First-principles data

Rh2CuSi (space group Fm-3m, cubic) | HSE06 hybrid DFT (remark: doubtful: it includes the strain energy of another functional's geometry) | ΔHf -0.72 eV per atom
NaRuF6 (space group R-3, rhombohedral), -0.5% (0001) biaxial strain | PET-OMat-S (machine-learned potential) (remark: doubtful: it relaxed to a cell whose proportions differ from the given one's by over 8%; without LO-TO splitting) | maximum zone-center phonon frequency (no LO-TO splitting) 633 1/cm
VN (space group P-62m, hexagonal), lattice fixed to that of TiN | HSE06 hybrid DFT (remark: without LO-TO splitting) | maximum zone-center phonon frequency (no LO-TO splitting) 653 1/cm
Cs3KBeBi2 (space group R3m, rhombohedral) | r2SCAN meta-GGA | ΔHf -0.42 eV per atom
Ca6Pd2SbAu3 (space group Immm, orthorhombic) | r2SCAN meta-GGA | N(E) within ~0.4 eV of EF 0.406 states/eV per atom | largest normal-mode wavenumber at the simulation cell's Brillouin-zone center 215.3 1/cm | mixing energy relative to Ca2PdAu and Ca2SbAu in the Fm-3m structure 23.36 meV per atom
MnFe7N2 (space group I4/mmm, tetragonal) | MS0 (remark: not the ground state) | net magnetization 2.20 Bohr magnetons per atom
YNi2GeAs (space group I4mm, tetragonal) | PET-OMat-S (machine-learned potential) | ΔHf -0.74 eV per atom
AuAsTe4 (space group C2/m, monoclinic), -0.75% axial strain in the [100] direction | DFT (PBEsol) | cell parameter a 12.50 Å | b-axis lattice constant 4.226 Å | cell parameter along the c axis 7.088 Å | density 8.318 g cm⁻³ | mean NN distance 2.832 Å | minimum distance from Au to its nearest neighbors 2.810 Å
HgZnS2 (space group Pna2_1, orthorhombic) | MACE-MPA-0 (machine-learned potential) | V/N 23.2 A^3/atom
Sr3Al2Se6 (space group I4/mmm, tetragonal) | MACE-MPA-0 (machine-learned potential) | V/N 27.3 A^3/atom
TaPtGe (space group P2_1/m, monoclinic) | HSE06 hybrid DFT (remark: without LO-TO splitting) | maximum zone-center phonon frequency (no LO-TO splitting) 253 1/cm
Pb2CdI6 (space group P-31m, trigonal) | rVV10 | ΔHf -0.96 eV per atom